Simulation summary

Si: silicon with 1 B and 3 O added, and 1 Si removed, in charge state −1, structure 1a837c by PBEsol → E − E_start 0.22 eV